{"formula": "CaCu5", "sg": "P6/mmm, hexagonal", "xc": "DFT-PBEsol", "bulk elastic modulus [GPa]": 107}
{"formula": "CdGaAsS", "sg": "I2_12_12_1, orthorhombic", "xc": "r2SCAN+rVV10", "bulk elastic modulus [GPa]": 65}
{"formula": "Nb8InSb", "sg": "R-3m", "xc": "DFT-r2SCAN", "bulk elastic modulus [GPa]": 164}
{"formula": "NdLuSc2O6", "sg": "Ibca, orthorhombic", "xc": "DFT-r2SCAN", "bulk elastic modulus [GPa]": 159}
{"formula": "NiV2N3", "sg": "P6_3/mcm, hexagonal", "xc": "DFT-r2SCAN", "bulk elastic modulus [GPa]": 283}
{"formula": "GdAu3O6", "sg": "P63/mmc", "xc": "DFT-r2SCAN", "bulk elastic modulus [GPa]": 124}
{"formula": "BeSc4SiS3", "sg": "P3m1, trigonal", "xc": "DFT-r2SCAN", "bulk elastic modulus [GPa]": 103}
{"formula": "LiAgGaAlO4", "sg": "Pc, monoclinic", "xc": "r2SCAN+rVV10", "bulk elastic modulus [GPa]": 100}